First-principles data

ScMoO4F in C2/m, (001) surface, 14.8 Å film by DFT (LDA) (remark: doubtful: it includes the strain energy of another functional's geometry) -> surface energy γ 0.51 J/m^2
ZnAg<sub>4</sub>Ca<sub>5</sub>, film, in (101) orientation,, approximately 7 Å thick, {510} in cubic notation, with gold replacing the outermost silver by rev-vdW-DF2 -> mean density of states in a window of roughly ±0.2 eV centred on E<sub>F</sub> 0.606 states/eV per atom
CdSn<sub>2</sub>TeS<sub>2</sub> in Cmcm, No. 63 by optB86b-vdW (remark: doubtful: it includes the strain energy of another functional's geometry) -> E<sub>f</sub> -0.43 eV/atom
(010)-oriented TiBa<sub>2</sub>S<sub>3</sub>Se surface in Immm, No. 71, 12.2 Å thick film by DFT (PBEsol) -> ionization energy 4.46 eV